Computed values

Calculations on the gas-phase silylation WOF4 + Si2H6 → WO(SiH3)F3 + SiH3F with ωB97X-D3(BJ) yield a r_W–Si (new bond in product 1) of 2.57 Å, a Mayer bond order (MBO) of the newly formed W–Si bond in the first product of 0.94, a partial atomic charge (Hirshfeld) on W in product 1 of 0.81 e, a Si-F distance (new bond, second product) of 1.61 Å, a Mayer bond order of the new Si-F bond in the second product of 1.06 and a Si Hirshfeld charge (product 2) of 0.43 e.